Within DFT (r2SCAN), Al3 Ga1 In1 Sb5 (space group Cm) is found to have a calculated Eg of 1.0 eV.
Within DFT (r2SCAN), Cu6 In1 Pt1 (space group P6̄m2) is found to have a ΔHf of -0.1 eV/atom.
Ag1 Au1 In5 Pd5 (space group Cm) was studied in OFR2, where its DOS within ~0.4 eV of EF equals 0.383 states/eV per atom.
Within DFT (r2SCAN), PdFeOTe (space group Pmmn) (spins up-up-down-down) is found to have a net magnetic moment μ of 0.0 Bohr magnetons per atom.
Co1 Fe1 (space group R3̄m) was studied in rMS-RPBEl, where its DOS within ~0.2 eV of EF equals 0.825 states/eV per atom, its mean Fermi velocity ⟨vF⟩ equals 3.345 10⁵ m/s, its spin polarisation in the vicinity of the Fermi level equals -64.54 % and its largest single-site spin moment (m_max) equals 2.680 μ_B. Measurements on Co1 Fe1 (Pm-3m) find an ordered moment of 2.8 μB (for Fe, ordered alloy, approximate, neutron diffraction and magnetization).
Within WC, Cr2 Nb6 Sn1 (space group Imm2) ((001) in-plane biaxial strain of -3%) is found to have a calculated Eg of 0.0 eV.
Within DFT (PBEsol), As1 La1 S4 (space group I4₁/a) is found to have a wavenumber of the lowest-lying optical phonon at the Brillouin zone centre (negative if imaginary) of 56.58 1/cm.
Cd1 Hg2 Mg1 S4 (space group P4mm) was studied in DFT-LDA, where its DOS within ~0.2 eV of EF equals 0.291 states/eV per atom.